First-principles data

Crystal  Space group  Case  Method  Result
4H-carborundum  P63mc  Ir-for-Si substitution, 4H polytype, charge 0, spin 1/2, on the hexagonal site of Si, about Cs symmetry, nucleus: C with 4 Si at 1.88 to 1.89 Å, 4.76 Å from the atom with the most spin, mean of 2 alike  hybrid DFT (HSE06)  isotropic ¹³C hyperfine coupling constant 18.4 MHz; b(¹³C) (where A∥ = a + 2b) 1.60 MHz; atomic spin population (Voronoi partitioning) 0.018 electrons; s contribution to the site's PAW-sphere spin magnetisation 0.003 electrons; p-orbital spin population in the atom's PAW sphere 0.009 electrons
C  Fd-3m  B on C's site next to S on C's site, charge 0, spin 1/2, about Cs symmetry, nucleus: C with 3 C at 1.51 to 1.54 Å and 1 S at 1.76 Å, 1.76 Å from the atom with the most spin  PBEsol on HSE06 geometries  isotropic ¹³C hyperfine coupling constant 108 MHz; b(¹³C) (where A∥ = a + 2b) 5.29 MHz; atomic spin population (Voronoi partitioning) 0.053 electrons